Task: estimate the optB88-vdW//r2SCAN+rVV10 result for the reaction benzotriazole → C6H4N3* + H* (by C-H scission) on bare Ru(0001) slab (surface cell area 1.01 nm²) (remark: not checked against measurements).
Answer: reaction energy from the separated reactants to the adsorbed products -2.22 eV

Q: What does RPBE//rev-vdW-DF2 give for the reaction Mo((CH3)3CN)2* + O* → Mo(CH3C(CH2)(CH3)N)((CH3)3CN)* + OH* on Mo(321) (remark: this method puts whole depositions too far uphill)?
A: The energy of reaction with all species adsorbed separately is -0.33 eV.